Calculated properties

According to OFR2, YAuSi (No. 187) has an average DOS within approximately ±0.2 eV of the Fermi level of 0.538 states/eV per atom and a mean carrier speed at the Fermi energy of 4.902 10⁵ m/s.
At the DFT (LDA) level, BaPt3Cu2 (No. 191) shows an average DOS within approximately ±0.2 eV of the Fermi level of 0.455 states/eV per atom.
At the DFT-HSE06 level, Ti3C2 (P-3m1) shows an average DOS within approximately ±0.2 eV of the Fermi level of 0.499 states/eV per atom.
According to optB88-vdW, YZr3 (P63/mmc) has an average DOS within approximately ±0.2 eV of the Fermi level of 0.947 states/eV per atom.
According to DFT-HSE06, WAu5 (No. 65) (in the unit cell of WIr5) has an average DOS within approximately ±0.2 eV of the Fermi level of 0.630 states/eV per atom.
At the DFT-r2SCAN level, Ti3MoGe2 (No. 123) shows an average DOS within approximately ±0.2 eV of the Fermi level of 0.623 states/eV per atom, a direction-averaged Drude plasma frequency of 3.478 eV, a free-carrier plasma energy in the ab plane of 2.946 eV, a free-carrier plasma energy in the c direction of 4.351 eV, a mean ρ_0 × λ over crystal directions of 15.72 10⁻¹⁶ Ω m² and a ρλ perpendicular to the c-axis of 19.65 10⁻¹⁶ Ω m².
At the r²SCAN+SOC level, TaGe2 (P6222) shows an average DOS within approximately ±0.2 eV of the Fermi level of 0.347 states/eV per atom.
According to DFT-HSE06, ScRh2NiB (No. 123) (+3% equibiaxial strain in (110), other strain components zero) has an average DOS within approximately ±0.2 eV of the Fermi level of 0.043 states/eV per atom, a strain-induced change in total energy of 31.31 meV per atom and an average in-plane stress (tensile positive) of 12.12 GPa.
According to DFT (LDA), Pd2CuAl3 (No. 164) has an average DOS within approximately ±0.2 eV of the Fermi level of 0.207 states/eV per atom.
According to MS2, Co2HfSi2 (I4/mmm) has an average DOS within approximately ±0.2 eV of the Fermi level of 0.381 states/eV per atom.
At the DFT-PBEsol level, FeSi (Pm-3m) (+2% biaxial strain in the (111) plane) shows an average DOS within approximately ±0.2 eV of the Fermi level of 0.315 states/eV per atom, a strain-induced change in total energy of 9.830 meV per atom and an average in-plane stress (tensile positive) of 7.734 GPa.
At the r²SCAN-L level, Ir2RhCu (No. 119) (in the unit cell of Ir2RhPt) shows an average DOS within approximately ±0.2 eV of the Fermi level of 1.106 states/eV per atom and a mean carrier speed at the Fermi energy of 3.427 10⁵ m/s.
At the LDA+U level, Gd2MnFe2 (Immm) (at 7.5 GPa) shows an average DOS within approximately ±0.2 eV of the Fermi level of 1.017 states/eV per atom, a spin polarisation of the electronic states near the Fermi level of -1.37 % and a highest spin magnetic moment among all atomic sites of 6.995 μB.
According to DFT-HSE06, Ti2V2CN (No. 44) has an average DOS within approximately ±0.2 eV of the Fermi level of 0.299 states/eV per atom.
At the DFT-HSE06 level, PtCoO2 (R-3m) (+1.5% biaxial strain in the (10-10) plane) shows an average DOS within approximately ±0.2 eV of the Fermi level of 0.061 states/eV per atom, a strain-induced change in total energy of 8.143 meV per atom and an average in-plane stress (tensile positive) of 8.568 GPa.
According to DFT-HSE06, LaHg3Al (No. 107) (in the unit cell of LaZn3Al) has an average DOS within approximately ±0.2 eV of the Fermi level of 0.295 states/eV per atom.
At the r²SCAN+SOC level, CuIn2 (No. 129) (in the unit cell of AuIn2) shows an average DOS within approximately ±0.2 eV of the Fermi level of 0.408 states/eV per atom.
According to DFT (LDA), FeS (No. 129) (+1% strain applied along the [100] axis) has an average DOS within approximately ±0.2 eV of the Fermi level of 0.533 states/eV per atom, a mean carrier speed at the Fermi energy of 3.070 10⁵ m/s, a strain-induced change in total energy of 0.370 meV per atom and a tension-positive uniaxial stress of 0.840 GPa.
At the optB88-vdW level, AgAl2O3I (No. 8) shows an average DOS within approximately ±0.2 eV of the Fermi level of 0.081 states/eV per atom.
At the DFT (LDA) level, SrPd2Ga (R-3m) shows an average DOS within approximately ±0.2 eV of the Fermi level of 0.467 states/eV per atom and a mean carrier speed at the Fermi energy of 6.165 10⁵ m/s.
According to mBEEF, Mg2AuCu (No. 123) (in the unit cell of Mg2AuAg) has an average DOS within approximately ±0.2 eV of the Fermi level of 0.287 states/eV per atom and a mean carrier speed at the Fermi energy of 11.59 10⁵ m/s.
At the PBEsol+SOC level, Gd3AlC (Pm-3m) shows an average DOS within approximately ±0.2 eV of the Fermi level of 0.536 states/eV per atom, a highest spin magnetic moment among all atomic sites of 6.785 μB and a maximum on-site orbital magnetic moment (absolute value) of 0.027 μB.
According to DFT-PBEsol, SnGe4 (R3m) (at 6 GPa) (remark: doubtful: the average over energy may be far from the value at the Fermi level itself, and can even change the other way) has an average DOS within approximately ±0.2 eV of the Fermi level of 0.060 states/eV per atom.
At the DFT-r2SCAN level, Ru2RhAl (No. 10) shows an average DOS within approximately ±0.2 eV of the Fermi level of 1.038 states/eV per atom, a mean carrier speed at the Fermi energy of 3.447 10⁵ m/s, a direction-averaged Drude plasma frequency of 6.144 eV and a mean ρ_0 × λ over crystal directions of 6.519 10⁻¹⁶ Ω m².